First-principles data

compound, space group, case, method, remark, result
amorphous Ga-Zn-O with Ga:Zn = 1:2, -, "Zn atom (with a share of the trapped electrons; neighbours O at 1.93, 2.03 and 2.35 Å; nearest metal Zn at 2.45 Å; 1.66 Å from the defect) at an O vacancy holding one H (charge -1; as H on metal; the missing O was bonded to 1 Ga and 3 Zn; nearest metals Zn at 1.7 Å, Ga at 1.9 Å, Zn at 1.9 Å, Zn at 2.0 Å and Zn at 3.5 Å)", r²SCAN, "a learned potential made the glass; it may ionize in a larger cell; metals trap two of the electrons, and in HSE06 such forms are almost never as stable as charge +1", change in s-orbital occupation in the atomic sphere relative to the same atom in the defect-free structure 0.07
amorphous In-Zn oxide (In:Zn = 1:5), -, "O atom (neighbours Zn at 1.87 Å (which has 5 O), Zn at 1.94 Å (4 O), In at 2.19 Å (5 O), In at 2.32 Å (4 O); 4.29 Å from the defect) at an O vacancy holding one H (charge 0; as H on metal; the missing O was bonded to 2 In and 1 Zn; nearest metals Zn at 2.0 Å, In at 2.1 Å, In at 2.6 Å, Zn at 2.8 Å and Zn at 3.0 Å)", HSE06 on r2SCAN geometries, not checked against measurements; a learned potential made the glass; it may ionize in a larger cell; this form is never the stable one in HSE06, ¹⁷O isotropic hyperfine coupling constant -47.2 MHz; principal ¹⁷O hyperfine coupling constant of smallest magnitude -37.9 MHz; ¹⁷O hyperfine coupling Ayy (intermediate-magnitude principal value) -38.0 MHz; largest-magnitude principal value of the ¹⁷O hyperfine tensor -65.6 MHz
alpha-Al2O3, R-3c, "complex of La substituting for Al and Y substituting for Al (La_Al–Y_Al), minimum-energy configuration at every charge state", HSE06, not checked against measurements, "defect relaxation volume in charge state +2 at EF = E_VBM 31.1 Å³; relaxation volume for q = +2, EF at the CBM 47.5 Å³"
trigonal Te, P3_121, Ti interstitial defect (Ti_i), DD-RSH-CAM, "an unsure finite-size correction; a lower state may be missing; spin-orbit coupling matters here, and is left out; less sure for a partly filled d or f shell; this method missed its lab check", (2+/+) defect level below the bottom of the conduction band 0.10 eV